formula & space group & system & method & result & experiment \\
\hline
CeRu₂Si₂ & I4/mmm & ε_biax = -0.5% in the (001) plane & DFT-PBEsol & unit cell dimension a 4.134 angstrom; c 9.633 angstrom; mass density 8.039 g/cm3; mean nearest-neighbour distance 2.527 angstrom; shortest Ru nearest-neighbour distance 2.365 angstrom; maximum first-shell Ru–neighbour separation r_max 2.365 angstrom & unstrained CeRu2Si2 (ThCr2Si2 type, I4/mmm): a = 4.192, c = 9.78 Å \\
cinnabar-type cadmium telluride & - & - & PET-OMat-S (machine-learned potential) & relative energy (rocksalt phase = 0) -77.68 meV atom⁻¹ & - \\